Simulation summary

We ran DFT (PBE) on Li3Cd (Pm-3m) and found that its enthalpy of formation is -0.2 eV atom⁻¹.
When the Si_Ga defect in triclinic Al₅As₇Ga₂ (P1, #1) (1/4 substitution) is calculated with PET-OMat-S (machine-learned potential), the substitutional energy is 1.0 eV.
When the (110) surface of PdAu (Pm-3m) (9.1 Å film) is calculated with DFT-LDA (remark: doubtful: it includes the strain energy of another functional's geometry), the surface energy γ is 1.8 J/m2.
When Zn3CdO4 (P-43m) is calculated with DFT (PBE), the bulk modulus B_0 is 118 GPa.
When cubic Cd₃P₄Sb₂ (P4̄3m, #215) is calculated with SevenNet-0 (machine-learned potential), the volume per atom is 27 Å3/atom.
When the (100) surface of TaNbAsP (Imm2) (6.7 Å film) is calculated with DFT (PBEsol), the average nearest-neighbor distance is 2.471 Å, the z_max − z_min of the slab's atomic positions is 5.354 Å and the shortest interatomic distance d_min is 2.366 Å.
When Cd2HgS2Se (P3m1) is calculated with Stillinger-Weber (force field), the volume per atom is 26 Å3/atom.
We ran DFT (PBE) on orthorhombic ordered Cd₀.₅Zn₀.₅Te(100) surface (Pmn2₁, #31) (slab thickness = 9.0 Å) and found that its surface energy γ is 0.2 J/m2.